r²SCAN+D3(BJ)-ATM predicts that Ta2CaO6 in C2/m (remark: doubtful) has a hole effective mass (harmonic mean over directions) of 1.415 m_e.